Computed values

Task: estimate the HSE06 on r2SCAN+rVV10 geometries result for a free-standing (100) film of 6 cation layers cut from monoclinic (P21/c) HfO2 (in-plane lattice relaxed, with areas as cut, bare) (remark: not checked against measurements).
Answer: surface energy (mean of both faces) 1.82 J/m2, energy relative to the bulk monoclinic (P21/c) phase 514.6 meV per cation and magnitude of the difference between its faces' vacuum levels 0.00 eV

Task: estimate the r2SCAN meta-GGA result for an O atom (bonded to 1 Ga and 3 Zn; 3.48 Å from the defect) at interstitial H (charge -1; as a hydroxyl; nearest metals Ga at 2.3 Å, In at 2.7 Å, In at 2.7 Å, Zn at 3.1 Å and In at 3.2 Å) in amorphous In-Ga-Zn oxide (In:Ga:Zn = 3:1:2) (remark: such values missed their lab check; a learned potential made the glass; metals trap two of the electrons, and in HSE06 such forms are almost never as stable as charge +1; includes a lasting rearrangement of the glass; the sign means little, as η is near 1).
Answer: quadrupole coupling C_Q of ¹⁷O -3.51 MHz and field-gradient asymmetry η 0.91

Task: estimate the ωB97M-V//ωB97X-D3(BJ) result for the Br⁻ + YCl2⁺ ion-pair channel of gas-phase YCl2Br under electron impact (remark: not checked against measurements).
Answer: thermochemical threshold energy at 0 K 7.94 eV

Task: estimate the B2GP-PLYP-D3(BJ)//ωB97X-D3(BJ) result for gaseous HfClBr2⁻ (singlet, anion of: dibromochlorohafnium).
Answer: electronic energy of the triplet relative to the singlet 0.48 eV

Q: What does r2SCAN with spin–orbit coupling + Boltzmann transport with a constant mean free path give for CaPtSi [Pnma] (r2SCAN structure, axes b < a < c) (remark: the same calculation in r2SCAN missed its lab check; a component's sign depends on the scattering that is assumed)?
A: The ordinary weak-field Hall coefficient at 295 K (negative if electron-like) (field along a) is 2.97 ×10⁻¹⁰ m³/C, the ordinary weak-field Hall coefficient at 295 K (negative if electron-like) (field along b) is -1.69 ×10⁻¹⁰ m³/C, the ordinary weak-field Hall coefficient at 295 K (negative if electron-like) (field along c) is -0.467 ×10⁻¹⁰ m³/C and the ordinary weak-field Hall coefficient at 295 K (negative if electron-like) (averaged over directions) is 0.272 ×10⁻¹⁰ m³/C.

Q: What does ωB97M-V/SMD//B3LYP-D4 with 12 explicit outer waters give for In(H3SiO4)(OH)(H2O)4⁺ (aq) (octahedral, singlet, ligand bound by 1 O, protonated at O ×3; ligand, in any protonation state: silicate)?
A: The total intrinsic atomic orbital charge on the outer waters is 0.38 e.

Q: What does PBE0-D3(BJ)//ωB97X-D3(BJ) give for the gas-phase dissociation Cu(acac)(C2H4) → Cu(acac) + C2H4 (acac: acetylacetonato) (remark: not checked against measurements)?
A: The bond dissociation energy at 0 K is 1.66 eV.

Task: estimate the rev-vdW-DF2 result for the reaction Hf(N(CH3)2)3N* → Hf(N(CH3)2)3* + N* on Hf/N-terminated HfN(100) (remark: this method puts whole depositions too far uphill; the program warned about an electronic state).
Answer: reaction energy (each species adsorbed separately) 2.68 eV

Task: estimate the HSE06 (partly with r2SCAN force constants) + T-matrix and Boltzmann transport result for a Pt atom occupying a Si lattice site in 4H-SiC (4H phase, defect on the Si h site, charge state +2, without free-carrier scattering, orientationally averaged) (remark: the same calculation in r2SCAN missed its lab check on dopants that give free carriers; the defect's scattering is probably a little low; from a small supercell, whose images affect the defect strongly).
Answer: threshold defect concentration (lowering the lattice thermal conductivity at 300 K by 10%) 1.2e+18 cm⁻³ and threshold defect concentration (lowering the lattice thermal conductivity at 300 K by 50%) 3e+19 cm⁻³

Q: What does r2SCAN+rVV10 give for B-substituted polar orthorhombic HfO2 with B on 12.5% of cation sites and 3.12% of the O sites vacant to compensate it (zero pressure, single Hf28B4O62 SQS realization, uniform (no nucleation or domain walls) switching through the tetragonal phase) (remark: the tetragonal structure is no minimum here, so the path may pass by others)?
A: The mean travel of the anions relative to the cations is 0.465 Å and the effective charge of an anion over its travel is -1.95 e.

Task: estimate the ωB97M-V//ωB97X-D3(BJ) result for the gas-phase dissociative electron attachment e⁻ + F2 → F⁻ + F (parent molecule: fluorine) (remark: not checked against measurements).
Answer: thermochemical threshold energy at 0 K -1.79 eV

Q: What does PBEsol ΔSCF on r2SCAN+rVV10 geometries give for a surface O atom (bonded to 2 Al, and to Ta of the adsorbate; level with the adsorbate-free surface's top heavy atom) beside the adsorbed product of the step O-H* + TaCl5 → O-TaCl4* + HCl on hydroxylated (0001) surface of α-Al2O3 with a bridging OH density of 15.3 nm⁻² (at a coverage of 0.73/nm²) (remark: its lab check passed, but had no case like this; the product may have lower forms)?
A: The core-level O 1s binding energy (from the vacuum level of the adsorbate-free surface, calibrated to one measured line) is 534.79 eV and the core-level O 1s binding-energy shift (relative to the substrate's own line) is 0.45 eV.

Q: What does transition-state theory on r2SCAN+rVV10 give for a single Mo adatom on Cu(100) with 0.25 ML Pt substituted into the top layer (remark: not checked against measurements; functionals disagree on its spin; the added element's arrangement is assumed; the prefactor is assumed, and may be tenfold off)?
A: The rate per path of exchange with a surface atom (25 °C) is 0.16 s⁻¹, the rate per path of exchange with a surface atom (100 °C) is 74 s⁻¹, the rate per path of exchange with a surface atom (250 °C) is 81000 s⁻¹ and the rate per path of exchange with a surface atom (400 °C) is 3.9e+06 s⁻¹.

Task: estimate the B3LYP-D4/C-PCM result for the third transition state in the aqueous cleavage of the Si-O bond of Si(OH)3-OSiH3 (a cluster model of SiO2) by NH2OH (by its O) (3 further explicit waters, etchant at 1 mol/L, associative path; at this point: Si-O breaks).
Answer: Si-O distance (bond to the leaving group) 2.223 Å and magnitude of the imaginary frequency 122 cm-1

Q: What does r2SCAN meta-GGA give for zinc at the coincidence-lattice interface of copper (111) with the (0001) face of β-phase Si3N4 (interfacial solute density of one atom per 0.50 nm², 9:1 surface cells in coincidence at 0°, Si3N4 side strained by -0.3% and -0.3%) (remark: not checked against measurements; an idealized interface, with no sites tried inside the Si3N4; the conductor would break within itself first; the fracture surfaces are metastable)?
A: The free-surface segregation energy from a substitutional site in bulk Cu (negative if bound) (solute on the Cu fracture surface) is -0.32 eV.

Q: What does r2SCAN ΔSCF give for an O atom (neighbours Ga at 1.88 Å (which has 4 O), Ga at 1.93 Å (5 O), Ga at 1.98 Å (5 O)) in indium gallium oxide (amorphous, 1 In per 1 Ga) (no defects, quench #2) (remark: not checked against measurements; a learned potential made the glass)?
A: The core-level O 1s binding-energy shift (relative to its element's mean in the defect-free film) is 0.63 eV.